First-principles data

tetragonal Al2RhRu2Ta [P4mm] by BEEF-vdW -> average DOS within approximately ±0.4 eV of the Fermi level 0.581 states/eV per atom
hexagonal Co3GeY2 [P6_3/mmc], neutral missing Y atom, cell size N_atoms = 36 by r²SCAN -> average DOS within approximately ±0.4 eV of the Fermi level 0.598 states/eV per atom, spin polarization near the Fermi level -32.14 %, net magnetic moment of the simulation cell (spin only) 20.48 μB, maximum spin magnetic moment on a single atom 1.627 μB
tetragonal Cr2NbW [P4/mmm] by PBEsol -> average DOS within approximately ±0.4 eV of the Fermi level 0.633 states/eV per atom
tetragonal CaGe2Ir2 [I4/mmm], neutral missing Ca atom, cell size N_atoms = 25 by r²SCAN+SOC -> average DOS within approximately ±0.4 eV of the Fermi level 0.333 states/eV per atom
orthorhombic AlNY3 [Cmcm], neutral missing Y atom (14-fold site), cell size N_atoms = 30 by HSE06 -> average DOS within approximately ±0.4 eV of the Fermi level 0.524 states/eV per atom
orthorhombic Bi2GaHf2TaZr3 [Amm2] by PBEsol -> average DOS within approximately ±0.4 eV of the Fermi level 0.623 states/eV per atom
tetragonal Sn2TiV5 [P-4m2] by optB88-vdW -> average DOS within approximately ±0.4 eV of the Fermi level 1.431 states/eV per atom
tetragonal La8Sb5Si [I-4], neutral missing La atom (3-fold site), cell size N_atoms = 28 by PBEsol -> average DOS within approximately ±0.4 eV of the Fermi level 0.788 states/eV per atom